[DFT-PBE] fluorite-type LuH2 (space group Fm-3m), (111) surface, 5.8 Å film: density of states within about 0.2 eV of the Fermi energy = 0.228 states/eV per atom
[DFT-PBEsol] tetragonal Ta4N5 (space group I4/m), (001) surface, 4.3 Å thick layer (remark: doubtful): density of states within about 0.2 eV of the Fermi energy = 0.145 states/eV per atom
[DFT-PBE] D022 TaAl3, (100) surface, 5.8 Å thick layer: density of states within about 0.2 eV of the Fermi energy = 0.603 states/eV per atom
[PW91] Te, (0001) surface slab, ca. 12 Å thick, outermost tellurium exchanged for sulfur (remark: doubtful): density of states within about 0.2 eV of the Fermi energy = 0.104 states/eV per atom
[DFT-r2SCAN] rhombohedral TaNbC2 (space group R-3m), (11-20) surface, 4.7 Å thick layer: density of states within about 0.2 eV of the Fermi energy = 0.536 states/eV per atom
[DFT-PBEsol] TiNiSi2, (001) surface slab, approximately 10 Å thick, indexed in the ordered unit cell, with Hf on the outermost Ti sites (remark: doubtful): density of states within about 0.2 eV of the Fermi energy = 0.461 states/eV per atom
[PW91] Pb (space group Fm-3m), (001) surface, 9.8 Å film: density of states within about 0.2 eV of the Fermi energy = 0.442 states/eV per atom
[DFT-PBE] AlB2-type VB2 (space group P6/mmm), (11-20) surface, 7.5 Å film: density of states within about 0.2 eV of the Fermi energy = 0.355 states/eV per atom
[revPBE] rhombohedral TaAsCl (space group R3m): density of states within about 0.2 eV of the Fermi energy = 0.509 states/eV per atom, mean Fermi velocity ⟨v_F⟩ = 3.806 10⁵ m/s
[DFT-PBE] MoGe2, (001) surface slab, ca. 12 Å thick, outermost germanium exchanged for arsenic: density of states within about 0.2 eV of the Fermi energy = 0.797 states/eV per atom
[DFT-r2SCAN] orthorhombic WMo2 (space group Cmcm), (001) surface, 11.1 Å thick layer: density of states within about 0.2 eV of the Fermi energy = 0.664 states/eV per atom
[DFT-PBEsol] trigonal Ag2In3 (space group P-3m1), (0001) surface, 17.5 Å thick layer (remark: doubtful): density of states within about 0.2 eV of the Fermi energy = 0.343 states/eV per atom